Li2Na2TeSe3 in P3m1, 0.5 GPa by PBE → cell volume per atom 24.0 A^3/atom